DFT results

DFT-r2SCAN gives La2Mg2Sn3 (C2/m) a states at the Fermi level of 0.46 per eV per atom.
DFT-r2SCAN gives LaMnNi4H7 (F-43m) a site moments (Mn) of 3.40 μB and a site moments (Ni) of -0.25 μB.
DFT-r2SCAN predicts that B2Co5Ta2Zn (P4/mbm) has an elastic constant (C11) of 348 GPa, an elastic constant (C12) of 121 GPa, an elastic constant (C13) of 209 GPa, an elastic constant (C33) of 320 GPa, an elastic constant (C44) of 166 GPa and an elastic constant (C66) of 135 GPa.
DFT-r2SCAN gives Mg2Sc3 (P4/mmm) an absorption of a small sphere in water (400 to 700 nm) of 24 μm²/μm³ and an absorption of a small sphere in water (700 to 1350 nm) of 7.5 μm²/μm³.
r²SCAN+rVV10 gives C7H20Cl3CoN4O5 (Pc) a hole mass (along a) of 3.3 m_e.
DFT-r2SCAN predicts that In2La5Pd (Pbam) has a field gradient Vzz (Pd) of 11.9 ×10²¹ V/m², a field gradient's asymmetry (Pd) of 0.50, a quadrupole coupling size (Pd) of 190 MHz, a highest NQR line (Pd) of 54.5 MHz, a field gradient Vzz (In) of 6.95 ×10²¹ V/m² and a field gradient's asymmetry (In) of 0.22.
DFT-r2SCAN gives Ba4CGaN5 (P21/c) a hole mass (along c) of 1.1 m_e and a hole mass (along b) of 1.3 m_e.
r²SCAN+rVV10 predicts that Cd2NaRbSb2 (P-3m1) has a nearest neighbours (Cd–Sb) of 2.85 Å, a nearest neighbours (Na–Cd) of 3.13 Å and a nearest neighbours (Rb–Sb) of 3.76 Å.
r²SCAN+rVV10 gives Pd5Se12Te (C2/m) an electrons per atom (filled shells, Pd 4d) of 8.7, a band centre from the Fermi level (filled shells, Pd 4d) of -4.13 eV, an electrons per atom (filled shells, Te 5s) of 1.9, a band centre from the Fermi level (filled shells, Te 5s) of -12.01 eV, an electrons per atom (filled shells, Te 5p) of 3.2 and an electrons per atom (filled shells, Se 4p) of 4.3.
DFT-r2SCAN predicts that AsLaORh (P4/nmm) has a spin polarisation of current of 19 %.
DFT-r2SCAN predicts that CoRuY2Zn (Imm2) has a nearest neighbours (Co–Ru) of 2.47 Å, a nearest neighbours (Co–Zn) of 2.53 Å and a nearest neighbours (Y–Co) of 2.90 Å.
DFT-r2SCAN predicts that Ba2In3Ni2 (C2/m) has an elastic constant (C46) of 0.7 GPa.